compound, symmetry, functional, calculated highest occupied to lowest unoccupied eigenvalue gap [eV]
InGa2PSb2, "P3m1, No. 156", LDA, 0.000